Q: What does r2SCAN+rVV10 give for Ga4GeSb2Te (I-42m)?
A: The formation energy per atom is -0.21 eV per atom.

Task: estimate the r²SCAN result for ScHf8TiN12 (Cm).
Answer: formation energy per atom -1.90 eV per atom

Task: estimate the r²SCAN result for praseodymium cobaltate (R-3c).
Answer: formation energy per atom -2.48 eV per atom

Task: estimate the r2SCAN+rVV10 result for GdMg3Be(BF4)7F4 (P1).
Answer: formation energy per atom -3.38 eV per atom

Q: What does r2SCAN+rVV10 give for Hf6Ge7Se7 (P4/nmm)?
A: The formation energy per atom is -0.97 eV per atom.

Task: estimate the r2SCAN+U+rVV10 result for barium cuprate (Cmcm).
Answer: formation energy per atom -1.92 eV per atom

Task: estimate the r²SCAN result for Ca2HfTiO6 (P2_1/c).
Answer: formation energy per atom -3.56 eV per atom

Task: estimate the r²SCAN result for RhAuBi2 (P-3m1).
Answer: formation energy per atom -0.11 eV per atom